Simulation summary

crystal, system, method, remark, isotropic part of the ²⁹Si hyperfine tensor [MHz], axial spin-dipolar term b of the ²⁹Si A-tensor (A∥ = a_iso + 2b) [MHz]
silicon-I, "complex of substitutional carbon and an interstitial chromium atom, charge 0, spin 2, about Cs symmetry, nucleus: Si with 4 Si at 2.36 Å, 3.3 Å from the atom with the most spin", r2SCAN on HSE06 geometries, the isotropic part lacks core polarization, -8.38, 0.31